DFT results

According to DFT-PBEsol, InCuO (space group P2/c) (ε_[100] = +3%, uniaxial) has a longest Cu bond length in the first coordination shell of 1.810 Å.
At the DFT-PBEsol level, Co2NiCu2 (space group Imm2) ((010)-plane biaxial strain: +0.5%) shows a longest Cu bond length in the first coordination shell of 2.504 Å and a lattice strain perpendicular to the (010) planes of -0.647 %.